Computed values

RPBE//rev-vdW-DF2 run on CH3OH* → CH3O* + H* on Mo(110) already carrying 2.7 × 10¹⁴ CH2CHCH2/cm², 1.12 nm² cell (remark: not checked against measurements) finished: ΔE_rxn (species adsorbed separately) = -1.31 eV
optB88-vdW//r2SCAN+rVV10 run on clean Ru(0001), reaction AlMe2(OiPr) → AlMe(OiPr)* + Me* (AlMe2(OiPr) = isopropoxodimethylaluminium) at a full inhibitor layer of (dimethylamino)trimethylsilane (bound by SiMe3(NMe2) → SiC5H14N* + ½ H2; 1.9 per nm²), less one molecule per cell,, 1.57 nm² cell (remark: not checked against measurements) finished: energy of the adsorbed products relative to the separated reactants = -2.49 eV
r2SCAN+rVV10//rev-vdW-DF2 run on the reaction CH2CHCH* → C2H2* + CH2* on Si-terminated IrSi(011) (axes b < a < c) (remark: not checked against measurements) finished: ΔE_rxn (species adsorbed separately) = 0.43 eV
rev-vdW-DF2 run on reaction HMe-amd* → Me-amd* + H* on Al-terminated RuAl(100), HMe-amd: N,N'-dimethylacetamidine, Me-amd: N,N'-dimethylacetamidinate (remark: not checked against measurements) finished: ΔE_rxn (species adsorbed separately) = -0.67 eV
r2SCAN+rVV10 run on amorphous SiO2 with 4.1 OH per nm², reaction O-H* + AlMe3 → O-AlMe2* + CH4 (AlMe3 = trimethylaluminium), 1.45 nm² cell (remark: not checked against measurements; one patch of a glass that a learned potential made; the slab has a lower form) finished: energy of the adsorbed products relative to the separated reactants = -2.64 eV, ΔE_r for non-interacting reactants going to non-interacting products = -2.43 eV, ΔE_des (gaseous product) = 0.21 eV
optB88-vdW//rev-vdW-DF2 run on the reaction C2H4* → CH2CH* + H* on Rh(211) (remark: not checked against measurements) finished: ΔE_rxn (species adsorbed separately) = 0.01 eV
optB88-vdW//r2SCAN+rVV10 run on clean W(110), reaction MoCl5 → MoCl4* + Cl* at a full inhibitor layer of hexafluoroacetylacetone (enol) (bound by Hhfac → C5HO2F6* + ½ H2; 2.0 per nm²), less one molecule per cell,, 1.48 nm² cell (remark: not checked against measurements) finished: energy of the adsorbed products relative to the separated reactants = -5.61 eV
HSE06-D3(BJ)//r2SCAN+rVV10 run on H-terminated Si(001)-(2×1) under +3.0% biaxial strain, reaction H* + H* → H2(g) (recombinative desorption) at the two atoms of one dimer (Si-H and Si-H), 2.51 nm² cell (remark: not checked against measurements) finished: reaction energy with products at infinite separation = 2.14 eV, surface reaction energy excluding product desorption = 2.08 eV, desorption energy of the volatile product = 0.06 eV
r2SCAN+rVV10 run on clean Cu(111), reaction RuO4 → RuO4* (between the inhibitors) at a full inhibitor layer of trichloro(propyl)silane (bound by Si(nPr)Cl3 → SiC3H7Cl2* + Cl*; 2.0 per nm²), 1.48 nm² cell (remark: not checked against measurements; the inhibitors move aside, over an unknown barrier) finished: energy of the adsorbed products relative to the separated reactants = -3.85 eV
optB88-vdW//rev-vdW-DF2 run on the reaction CHC* → CH* + C* on Si-terminated Mo3Si(110) (remark: not checked against measurements) finished: ΔE_rxn (species adsorbed separately) = 0.89 eV
rev-vdW-DF2//r2SCAN+rVV10 run on clean Ir(111), reaction BuSH → SBu* + H* (by S-H scission; BuSH = butanethiol), 1.02 nm² cell (remark: not checked against measurements) finished: energy of the adsorbed products relative to the separated reactants = -2.38 eV
optB88-vdW//rev-vdW-DF2 run on elementary step CH2CHCHCH2* + * → CH2CHCHCH* + H* on C54-TiSi2(111) with Si termination (remark: not checked against measurements; the surface itself rearranges) finished: ΔE_rxn (species adsorbed separately) = 0.07 eV
optB88-vdW//rev-vdW-DF2 run on reaction tmm* → CH2C(CH)CH2* + H* on Si-terminated tetragonal MoSi2(112), tmm: trimethylenemethane (remark: not checked against measurements) finished: ΔE_rxn (species adsorbed separately) = 0.15 eV